Crystal; Symmetry; Case; Method; Remark; Result; observed
YMgNS; P4/mmm; -; TASK; -; effective mass of electrons 0.34 mₑ; -
Au5Ge; C2/m; -; r²SCAN; -; avg. NN distance at the Au site (12 neighbors) 2.927 angstrom; -
2H-AlP; -; pressurized to 2 GPa; DD-RSH-CAM; -; theoretical Eg^dir 3.329 eV; AlP (F-43m) at ambient pressure: smallest direct gap 3.62 eV
HfLi2O3; Cmmm; -; RPA@r²SCAN; -; E_f -3.02 eV/atom; HfLi2O3 (monoclinic, C2/c): formation enthalpy -1774 kJ/mol, or -3.0644 eV/atom (298 K)
Mg2ZrS4; C2/m; -; MACE-MPA-0 (machine-learned potential); -; K0 40 GPa; -
Ga5P2As3; C2; -; GFN1-xTB (tight binding); -; volume per atom 23.3 Å³ per atom; -
HfTi4S10; C2/m; +1.6% biaxial strain in the (001) plane, other dimensions held; GW (G₀W₀@r²SCAN); -; theoretical band gap 1.15 eV; -
TaSi4C4Sn; P3m1; -; GGA-PBEsol; without LO-TO splitting; highest optical phonon frequency at Γ 889 cm^-1; -